Simulation summary

Task: estimate the r2SCAN+rVV10, from the optical spectrum result for monoclinic Ir$_{3}$ZrSi$_{2}$ (C2/m, No. 12).
Answer: free-carrier plasma frequency ω$_{p}$ 2.42 eV

Task: estimate the r2SCAN, from the optical spectrum result for rhombohedral Th$_{2}$SeI$_{2}$ (R$\bar{3}$m, No. 166).
Answer: free-carrier plasma frequency ω$_{p}$ 3.22 eV

Task: estimate the r2SCAN, from the optical spectrum result for hexagonal Ru$_{3}$Mo (P$\bar{6}$m2, No. 187).
Answer: free-carrier plasma frequency ω$_{p}$ 7.11 eV

Q: What does r2SCAN, from the optical spectrum give for Ti4N5 (I4/m) (wavelength: 633, thickness: 10)?
A: The free-carrier plasma frequency ω$_{p}$ is 3.58 eV.